Q: What does PBE+D3(BJ) give for rhombohedral In (indium metal) in R-3m?
A: The theoretical bandgap is 0.00 eV.
Experiment gives In (I4/mmm) a band gap of 0 eV (a metal, no gap).